{"formula": "Mg2FeSbO6", "sg": "R3", "xc": "r²SCAN+U", "m_n* parallel to the (001) plane [mₑ]": 6.1, "m_e* along c [mₑ]": 7.2}
{"formula": "rubidium potassium thallium bromide Rb3K2TlBr6", "sg": "C2/m", "xc": "r²SCAN+rVV10", "conduction-band effective mass along b [mₑ]": 0.38, "m_e* along c [mₑ]": 0.71, "conduction-band effective mass along the bc-plane normal [mₑ]": 28}
{"formula": "C8H7Co2O6P", "sg": "Cc", "xc": "r²SCAN+rVV10", "m_e* along c [mₑ]": 18}
{"formula": "Ba2TiO3F", "sg": "P4/nmm", "xc": "r²SCAN+U", "m_n* parallel to the (001) plane [mₑ]": 0.67}
{"formula": "potassium yttrium niobium oxide K2YNb5O15", "sg": "Cmmm", "xc": "r2SCAN meta-GGA", "m_e* along c [mₑ]": 0.36, "electron effective mass along a [mₑ]": 0.55, "conduction-band effective mass along b [mₑ]": 5.6}
{"formula": "rubidium silver titanium chloride RbAgTiCl6", "sg": "P312", "xc": "r²SCAN+rVV10", "m_n* parallel to the (001) plane [mₑ]": 6.3, "m_e* along c [mₑ]": 16}
{"formula": "LaMnPoO6", "sg": "C2/c", "xc": "r²SCAN+U", "conduction-band effective mass along b [mₑ]": 1.2, "m_e* at 25° from a [mₑ]": 1.4, "m_e* (2° from [101]) [mₑ]": 2.1}
{"formula": "Ba3CdTa2O9 (barium cadmium tantalate)", "sg": "P-3m1", "xc": "r2SCAN meta-GGA", "m_n* parallel to the (001) plane [mₑ]": 0.98, "m_e* along c [mₑ]": 3.1}
{"formula": "K7O2I3", "sg": "Cmmm", "xc": "r²SCAN+rVV10", "m_e* along c [mₑ]": 0.31, "electron effective mass along a [mₑ]": 0.42, "conduction-band effective mass along b [mₑ]": 0.44}
{"formula": "KCuF6", "sg": "C2/m", "xc": "r2SCAN meta-GGA", "electron effective mass at 3° from the normal to the bc plane [mₑ]": 2.4, "conduction-band effective mass along b [mₑ]": 2.5, "conduction-band effective mass at 3° from the c axis [mₑ]": 4.5}
{"formula": "cesium terbium sulfide CsTbS2", "sg": "R-3m", "xc": "r²SCAN+rVV10", "m_n* parallel to the (001) plane [mₑ]": 0.44, "m_e* along c [mₑ]": 0.57}
{"formula": "Sr2FeSbO6", "sg": "I4/m", "xc": "r²SCAN+U", "m_n* parallel to the (001) plane [mₑ]": 1.4, "m_e* along c [mₑ]": 3.8}
{"formula": "zinc scandium indium sulfide ZnScInS4", "sg": "Imma", "xc": "r2SCAN meta-GGA", "conduction-band effective mass along b [mₑ]": 0.38, "m_e* along c [mₑ]": 0.62, "electron effective mass along a [mₑ]": 0.71}
{"formula": "LaLuO3", "sg": "Pnma", "xc": "r2SCAN meta-GGA", "electron effective mass along a [mₑ]": 2.2, "conduction-band effective mass along b [mₑ]": 2.3, "m_e* along c [mₑ]": 8.7}
{"formula": "K2Hf(BO3)2", "sg": "R-3m", "xc": "r2SCAN meta-GGA", "m_n* parallel to the (001) plane [mₑ]": 0.83, "m_e* along c [mₑ]": 1.2}
{"formula": "Ca2YAgTe4", "sg": "P2/m", "xc": "r²SCAN+rVV10", "conduction-band effective mass along b [mₑ]": 0.25, "electron effective mass along [101] [mₑ]": 0.29, "electron effective mass along [10−1] [mₑ]": 9.3}